Computed values

CeAg2Ga (space group Fm-3m, #225); PBEsol; formation energy: -0.18 eV/atom
Y2Pd2O5 (space group P42/m); SCAN+rVV10; formation energy: -2.56 eV/atom
Sc2Cu2Zn (space group Immm); MS-PBEl (remark: doubtful: it includes the strain energy of another functional's geometry); formation energy: -0.31 eV/atom
monoclinic Ba<sub>4</sub>Sr<sub>2</sub>Te<sub>3</sub>S<sub>3</sub> (space group Cm); HSE06; formation energy: -2.10 eV/atom